## 8-formula-unit SrZrO$_3$ perovskite supercell with 2 Hf substituted for Zr, one special quasirandom structure, stress-free, space group P21/m
GGA-PBEsol results
remark: not checked against measurements; its force constants are noisier than usual
lowest optical phonon frequency at q = 0 (40-atom cell, no non-analytic correction): 67 1/cm
highest optic-mode wavenumber at the Brillouin-zone centre (cell of 40 atoms, LO–TO splitting omitted): 786 1/cm

## tetragonal (P42/nmc) ZrO2 with Ca on 6.25% of the cation sites and Nb on 12.5% of the cation sites, stress-free, one quasi-random Zr26Nb4Ca2O64 cell
GGA-PBEsol results
remark: the same calculation in r2SCAN+rVV10 missed its lab check; the cell is held, and may deform if free; linear only in small fields; functionals disagree widely
direction-averaged clamped-strain static permittivity: 75.7
lowest eigenvalue of the clamped static dielectric tensor: 21.4
intermediate principal static dielectric constant (strain-clamped): 92.5
maximum principal static dielectric constant, strain-clamped: 113.1

## α-cristobalite SiO2(101) with 4.9 OCH3 per nm², etch step (*O)3Si(OCH3) + HF(g) → (*O)3SiF + CH3OH(g) (HF replacing OCH3), 1.63 nm² cell
r2SCAN+rVV10 results
ZPE(TS) − ZPE(adsorbed reactant): -0.03 eV
vibrational zero-point correction to the saddle-point energy relative to the infinitely separated reactants: 0.06 eV
zero-point energy correction to the adsorption energy prior to reaction: 0.09 eV
ΔZPE of reaction (isolated reactants to isolated products): 0.05 eV

## surface reaction Co(tmeda)Cl$_2$(a) + SiCl$_3$(a) → Co(tmeda)Cl(a) + SiCl$_4$(a) on a slab of Si-terminated CoSi$_2$(111), tmeda: tetramethylethylenediamine
harmonic transition-state theory on optB88-vdW//rev-vdW-DF2 results
remark: the same calculation in rev-vdW-DF2 missed its lab check on barriers; close to its periodic image, so may depend on the cell's size; further bonds break past the saddle
log10 of the forward rate constant in s⁻¹ at 200 °C, per site at unit coverages: 7.3
log10 of the forward rate constant in s⁻¹ at 300 °C, per site at unit coverages: 8.2
log10 of the forward rate constant in s⁻¹ at 400 °C, per site at unit coverages: 8.8